First-principles data

* Re2SiGe (space group P2_1): PET-OMat-S (machine-learned potential) (remark: without LO-TO splitting) top zone-centre optical mode 427 cm⁻¹
* (110) L21 Ni2MnIn surface, 6.4 Å thick layer: DFT (LDA) magnetic moment per atom 1.04 μ_B/atom
* 2H-GaS, freestanding sheet, 2-layer-thick film: PBE+D3(BJ) electron effective mass 0.52 mₑ
* Ag2Li4BiSb (space group P4/nmm), neutral silver-site vacancy (next to 8 Li and 4 Sb), cell size N_atoms = 32: DFT (PBEsol) mean outward relaxation of the nearest neighbours around the defect -0.105 Å, max. displacement of host atoms 0.179 Å
* Pb4S2SeTe (space group R3m), (11-20) surface, 8.8 Å film: BLYP EA 3.07 eV
* GaF3 (space group R-3c), sulfur substituting for fluorine, with 4.17% sulfur: DFT (PBEsol) M_tot per cell 1 Bohr magnetons, largest local magnetic moment (spin contribution) 0.476 Bohr magnetons
* HfZr3Sn4Te16, freestanding sheet: DFT (r2SCAN) (remark: doubtful: it includes the strain energy of another functional's geometry) enthalpy of mixing from the two-dimensional end members ZrSnTe4 and HfSnTe4 of the same structure type -0.023 meV per atom
* (110) cubic ZnS surface, 15.4 Å thick layer: DFT (PBE) calculated VBM–CBM gap 2.22 eV; vs measured: bulk ZnS (sphalerite, F-43m): band gap = 3.6 eV
* Ti2SiGeN4O2 (space group P1): MACE-MPA-0+D3(BJ) (machine-learned potential) K_0 53 GPa
* (11-20) delta-WN surface (space group P-6m2), 8.5 Å thick layer: DFT (PBEsol) near-Fermi-level density of states (DOS, window half-width ≈ 0.2 eV) 0.528 states/eV per atom
* Ti4CN3 (space group R-3m): optB88-vdW near-Fermi-level density of states (DOS, window half-width ≈ 0.4 eV) 0.366 states/eV per atom
* Al6P5As (space group Pmm2): GFN1-xTB (tight binding) volume per atom 21.4 Å^3/atom